Calculated properties

[r2SCAN] SnSi5GeC5 (Pm): density = 4.273 g/cm³, mean distance to the nearest neighbour = 1.956 Å, lattice constant a = 5.771 Å, lattice constant b = 3.231 Å, lattice constant c = 8.165 Å, β of the conventional cell = 90.32 °
[PBEsol] CrO6W (Pmma, no. 51): density of states within about 0.4 eV of the Fermi level = 0.160 states/eV per atom
[SevenNet-0+D3(BJ) (machine-learned potential)] Al2AsP (11-20) surface (P3m1, no. 156), slab thickness = 7.8 Å: surface energy = 0.89 J/m2
[PET-MAD-S 1.6 (machine-learned potential)] Pb2SSe (R-3m), (11-20) surface, 4.2 Å film: surface energy = 0.22 J/m2
[PBEsol] FeMnNi2 (110) surface (Pmmm, no. 47), slab thickness = 4.0 Å (remark: not the ground state): mean distance to the nearest neighbour = 2.360 Å, distance between the film's outermost nuclei = 2.524 Å, shortest distance between two atoms = 2.329 Å
[PBEsol] CuAu-ordered AsGa2P: elastic Debye temperature = 378.1 K
[PBEsol] MnCoSb6 (C2/m), neutral Co-on-Mn antisite, 32-atom cell, from the pure elements: defect formation energy = -0.95 eV
[PBE] CHf3N2 (C2/m, no. 12): volume = 12.0 Å³/atom
[PET-OMAD-S (machine-learned potential)] zincblende InN (110) surface, slab thickness = 5.3 Å: surface energy = 1.49 J/m2
[MACE-MPA-0 (machine-learned potential)] famatinite-type AsCu3Se4, manganese atom occupying a copper lattice site (site 1 of 2), site fraction 1/12: substitution energy = -0.48 eV
[PBEsol] Mg5Se2Te3 (100) surface (C2/m, no. 12), slab thickness = 9.2 Å: ionization energy = 5.27 eV
[CHGNet 0.3.0 (machine-learned potential)] gamma-BrCu (110) surface (F-43m, no. 216), slab thickness = 6.1 Å: surface energy = -0.04 J/m2